An O atom (bonded to 1 Ga and 3 Zn; 2.94 Å from the defect) at an O vacancy holding two H (charge 0; as two H on metals; the missing O was bonded to 2 In, 1 Ga and 1 Zn; nearest metals In at 2.1 Å, Zn at 2.2 Å, Ga at 2.3 Å, In at 2.6 Å and Zn at 3.0 Å) in InGaZnO4 in the amorphous state was studied in r²SCAN (remark: not checked against measurements; a learned potential made the glass; with the core hole its sign may differ), where its initial-state O 1s binding-energy shift (relative to its element's mean in the defect-free film) equals 0.41 eV and its initial-state O 1s binding-energy shift (relative to the same atom without the defect) equals 0.23 eV.